Simulation summary

* Rb4HgCl6 [R-3c]: r²SCAN+rVV10 Cl-site V$_{zz}$ 8.32 ×10²¹ V/m², EFG asymmetry parameter η at the Cl site 0.14, Cl quadrupolar coupling magnitude 16.4 MHz, highest NQR transition frequency for Cl 8.24 MHz
* Tl$_4$As [P4/nbm]: r²SCAN+rVV10 Tl-site V$_{zz}$ 6.18 ×10²¹ V/m², EFG asymmetry parameter η at the Tl site 0.35, As-site V$_{zz}$ -2.20 ×10²¹ V/m², EFG asymmetry parameter η at the As site 0.00, As quadrupolar coupling magnitude 16.6 MHz, highest NQR transition frequency for As 8.28 MHz
* Li$_4$BeO$_3$ [Cc]: DFT-r2SCAN Be-site V$_{zz}$ 1.27 ×10²¹ V/m², EFG asymmetry parameter η at the Be site 0.19, Be quadrupolar coupling magnitude 1.62 MHz, highest NQR transition frequency for Be 0.816 MHz
* RaCrTeO$_6$ [C2]: DFT-r2SCAN Ra-site V$_{zz}$ -29.4 ×10²¹ V/m², EFG asymmetry parameter η at the Ra site 0.15, Cr-site V$_{zz}$ -7.66 ×10²¹ V/m², EFG asymmetry parameter η at the Cr site 0.08, Cr quadrupolar coupling magnitude 27.8 MHz, highest NQR transition frequency for Cr 13.9 MHz
* Mg$_2$In$_7$ [P-31m]: DFT-r2SCAN Mg-site V$_{zz}$ -0.57 ×10²¹ V/m², EFG asymmetry parameter η at the Mg site 0.00, Mg quadrupolar coupling magnitude 2.73 MHz, highest NQR transition frequency for Mg 0.820 MHz
* SrAl [Cmcm]: DFT-r2SCAN Sr-site V$_{zz}$ 0.28 ×10²¹ V/m², EFG asymmetry parameter η at the Sr site 0.30, Sr quadrupolar coupling magnitude 2.03 MHz, highest NQR transition frequency for Sr 0.336 MHz, Al-site V$_{zz}$ -1.56 ×10²¹ V/m², EFG asymmetry parameter η at the Al site 0.11
* Sc$_6$Ge$_2$AsS$_3$ [C2/m]: DFT-r2SCAN Ge-site V$_{zz}$ -1.09 ×10²¹ V/m², EFG asymmetry parameter η at the Ge site 0.50, Ge quadrupolar coupling magnitude 5.19 MHz, highest NQR transition frequency for Ge 0.847 MHz, As-site V$_{zz}$ 0.66 ×10²¹ V/m², EFG asymmetry parameter η at the As site 0.62
* K$_2$NaPuF$_6$ [P2$_1$/c]: r²SCAN+U K-site V$_{zz}$ -1.34 ×10²¹ V/m², EFG asymmetry parameter η at the K site 0.69, K quadrupolar coupling magnitude 1.96 MHz, highest NQR transition frequency for K 1.05 MHz, Na-site V$_{zz}$ -0.31 ×10²¹ V/m², EFG asymmetry parameter η at the Na site 0.28
* Ba$_2$ScUO$_6$ [Fm-3m]: r²SCAN+U Ba-site V$_{zz}$ 0.00 ×10²¹ V/m², Sc-site V$_{zz}$ 0.00 ×10²¹ V/m², U-site V$_{zz}$ 0.00 ×10²¹ V/m², O-site V$_{zz}$ -0.65 ×10²¹ V/m², EFG asymmetry parameter η at the O site 0.00, O quadrupolar coupling magnitude 0.400 MHz
* La2ZrIr4Ga3 [P-4m2]: DFT-r2SCAN La-site V$_{zz}$ -2.61 ×10²¹ V/m², EFG asymmetry parameter η at the La site 0.35, La quadrupolar coupling magnitude 13.0 MHz, highest NQR transition frequency for La 2.75 MHz, Zr-site V$_{zz}$ 3.56 ×10²¹ V/m², EFG asymmetry parameter η at the Zr site 0.00
* Y$_2$ScRh$_4$Ge$_3$ [P-4m2]: DFT-r2SCAN Y-site V$_{zz}$ 3.23 ×10²¹ V/m², EFG asymmetry parameter η at the Y site 0.05, Sc-site V$_{zz}$ 1.74 ×10²¹ V/m², EFG asymmetry parameter η at the Sc site 0.00, Sc quadrupolar coupling magnitude 9.24 MHz, highest NQR transition frequency for Sc 1.98 MHz
* Rb$_2$MnI$_2$Cl$_4$ [I4/mmm]: r²SCAN+U+rVV10 Rb-site V$_{zz}$ 1.47 ×10²¹ V/m², EFG asymmetry parameter η at the Rb site 0.00, Rb quadrupolar coupling magnitude 4.74 MHz, highest NQR transition frequency for Rb 2.37 MHz, Mn-site V$_{zz}$ 3.18 ×10²¹ V/m², EFG asymmetry parameter η at the Mn site 0.00
* iron(III) tellurite (Fe$_2$(TeO$_3$)$_3$) [Pnma]: r²SCAN+U Fe-site V$_{zz}$ 2.79 ×10²¹ V/m², EFG asymmetry parameter η at the Fe site 0.13
* AuIrTe$_2$ [R-3m]: r²SCAN+rVV10 Te-site V$_{zz}$ 7.88 ×10²¹ V/m², EFG asymmetry parameter η at the Te site 0.00
* BaCa2MgSi2O8 [P-3]: DFT-r2SCAN Ba-site V$_{zz}$ -11.7 ×10²¹ V/m², EFG asymmetry parameter η at the Ba site 0.00, Ba quadrupolar coupling magnitude 66.5 MHz, highest NQR transition frequency for Ba 33.3 MHz, Ca-site V$_{zz}$ -0.99 ×10²¹ V/m², EFG asymmetry parameter η at the Ca site 0.00
* Mn$_5$Co$_6$Ge [Immm]: DFT-r2SCAN Ge-site V$_{zz}$ -0.67 ×10²¹ V/m², EFG asymmetry parameter η at the Ge site 0.11, Ge quadrupolar coupling magnitude 3.18 MHz, highest NQR transition frequency for Ge 0.529 MHz